First-principles data

Ge₇OsTe₁₆ (I4̄) by hybrid DFT (HSE06) => calculated band gap Eg 0.5 eV